[r2SCAN with HSE06 band edges] KZr(HPO4)(PO4) (P2/c), O vacancy, site 4g at 0.25 0.29 0.21, in the growth that favours it most (remark: further charges may be stable): charge-state +2 formation energy (E_F at the VB maximum) = -3.36 eV, charge-state +1 formation energy (E_F at the VB maximum) = -0.02 eV, charge-state 0 formation energy (E_F at the VB maximum) = 2.82 eV
[r2SCAN+rVV10] CaAu2F12 (P-4m2, tetragonal): exfoliation energy = 9.9 meV/Å², energy cost per atom of exfoliating a layer = 24 meV/atom, E_exf (lower-energy stacking) = 10.3 meV/Å², monolayer ionization potential = 10.27 eV
[HSE06] wurtzite gallium mononitride (P63mc, hexagonal), Al at the Ga position next to a Ga monovacancy: association energy (positive = bound) for Fermi energy at the valence band edge = 0.00 eV, association energy (positive = bound) for Fermi energy at mid-gap = 0.05 eV, association energy (positive = bound) for Fermi energy at the conduction band edge = 0.08 eV, association energy (positive = bound) for neutral defects = 0.02 eV
[r2SCAN] (0001)-oriented Ca3Cu2Al7 surface (R-3m, rhombohedral), outermost layer Ca, subsurface 3 Al: electron work function = 1.7 eV